* rutile titania, Vac(O)–F(O), charge +3, atom: Ti with 4 O at 1.76 to 1.91 Å and 1 F at 2.07 Å, 2.1 Å from the defect: HSE06 ΔSCF on r2SCAN geometries (remark: such values missed their lab check, which had only other elements) Ti 2p core-electron binding energy shift (ΔCEBE) relative to the pristine lattice -0.22 eV